Q: What does DLPNO-CCSD(T)/CBS//B3LYP-D4 plus ωB97M-V/SMD solvation give for the aqueous cleavage of the Si-O bond of Si(OH)2F-OSiH3 (a cluster model of SiO2) by HF (3 further explicit waters, etchant at 1 mol/L, associative path) (remark: this method missed its lab check)?
A: The relative Gibbs energy of the pre-reactive complex (25 °C, separated reactants as zero) is 21.4 kJ/mol, the Gibbs activation energy ΔG‡ of TS1 measured from the separate reactants (2 H transfers with formation of the Si-F bond, 25 °C) is 52.0 kJ/mol, the relative free energy ΔG of the adduct IM1 at 25 °C (separated reactants taken as zero) is 34.1 kJ/mol, the Gibbs energy ΔG of the 2nd intermediate (addition complex) relative to the infinitely separated reactants at 25 °C is 38.9 kJ/mol, the Gibbs free energy of TS3 (Si-O bond cleavage) relative to the separated reactants at 25 °C is 42.5 kJ/mol and the ΔG(separated reactants → product complex) at 25 °C is 14.2 kJ/mol.